First-principles data

[PBEsol] AgPdZr (P6_3/mmc): bulk modulus = 148 GPa
[PET-OMat-S (machine-learned potential)] Pd4SiSr (Pmma), neutral palladium vacancy (V_Pd) (site 1 of 3), 24-atom supercell, referenced to the pure elements: formation energy = 1.52 eV